isolated neutral F–Ta diatomic system, lowest state found, referenced to the free atoms by scalar-relativistic MP2 (remark: not checked against measurements; lacks spin-orbit coupling, which matters here) → interaction energy (0.8 Å apart) 159.8 eV, interaction energy (0.9 Å apart) 92.33 eV, interaction energy (1 Å apart) 52.99 eV, interaction energy (1.1 Å apart) 29.25 eV, interaction energy (1.2 Å apart) 14.44 eV, interaction energy (1.3 Å apart) 5.234 eV
amorphous Si3N4 with 4.3 NH2 and 4.3 NH per nm², reaction NH2* + MeSO3H → O3SMe* + NH3 (MeSO3H = methanesulfonic acid), 1.16 nm² cell by HSE06-D3(BJ)//r2SCAN+rVV10 (remark: r2SCAN+rVV10 missed its lab check on barriers; its edge-sharing tetrahedra may be unusually reactive; one patch of a glass that a learned potential made; the slab has a lower form) → activation barrier (from the adsorbed state) 0.53 eV, transition-state energy (relative to the separated reactants) -0.64 eV, largest barrier from a minimum on the path itself 0.68 eV
isolated neutral K–Cd diatomic system, state: lowest found, ratio: interaction energy / unscreened nuclear repulsion energy by scalar-relativistic r2SCAN (remark: not checked against measurements) → screening function (0.6 Å apart) 0.0436, screening function (0.7 Å apart) 0.0298, screening function (0.8 Å apart) 0.0204, screening function (0.9 Å apart) 0.0144, screening function (1 Å apart) 0.0105, screening function (1.1 Å apart) 0.00775
4H-SiC, Li interstitial defect by r2SCAN meta-GGA → Bader charge of the Li atom (defect charge +1) 0.81 e
KTaO$_{3}$ perovskite, (001) epilayer with -3% biaxial strain, sp. gr. P4mm, pseudocubic a ≤ b by GGA-PBEsol (remark: not checked against measurements; functionals give different space groups) → mean polar displacement of Ta along a 0.000 Å, mean polar displacement of Ta along b 0.000 Å, mean polar displacement of Ta along c 0.198 Å
amorphous SiO2 with 4.1 Si-CH3 per nm², C atom (in CH3; bonded to 3 H, and to Si of the surface) of reacted AlMe3 (split into C2H6Al (on O) and CH3 (on Si)), coverage 0.69 per nm² by r2SCAN+rVV10 (remark: one small patch, and a learned potential made the glass; other products may be lower) → shortest bond length C-H 1.09 Å, longest bond length C-H 1.10 Å, bond length C-Si (to the surface) 1.86 Å, height above the adsorbate-free surface's top heavy atom -0.5 Å
SiBr$_{2}$/Mo(110) adsorption system by optB88-vdW//rev-vdW-DF2 (remark: the same calculation in rev-vdW-DF2 missed its lab check on binding energies; some starts fell apart, so it may be short-lived) → harmonic free energy of adsorption at 10 Pa (200 °C) -1.92 eV, harmonic free energy of adsorption at 10 Pa (300 °C) -1.66 eV, harmonic free energy of adsorption at 10 Pa (400 °C) -1.41 eV
adsorbate-free Ir(111), C atom (bonded to 3 C, and to Ir of the surface) of intact adsorbed (1,3-cyclohexadiene)(methylcyclopentadienyl)iridium, areal coverage of 0.98 per square nanometer by r2SCAN on r2SCAN+rVV10 geometries (remark: partly dissociated, with a bond stretched by over 18%) → Bader charge of C (ground state) -0.05 e, Bader charge of C (with the core hole, counting its charge) -1.13 e, adsorbate's gain of Bader electrons with the core hole (which overstates the charge transfer) 0.95